Computed values

r²SCAN ΔSCF on r²SCAN+rVV10 geometries gives a surface Ta atom (bonded to H and 10 Ta; level with the adsorbate-free surface's top heavy atom; one of 2 alike) beside the adsorbed product of the step Et* → CH2=CH2* + H* (earlier: Et is adsorbed alone) on bare Ta(110) (coverage 0.81 per nm²) (remark: the product may have lower forms) a Ta 4f7/2 BE (vs. E_F, one-point calibration to experiment) of 21.90 eV, a ΔE_B(Ta 4f7/2) relative to the substrate line of 0.33 eV, an initial-state contribution to the substrate-referenced tantalum 4f7/2 binding-energy shift of 0.41 eV and a final-state component of the Ta 4f7/2 CLS (referenced to the substrate line) of -0.08 eV.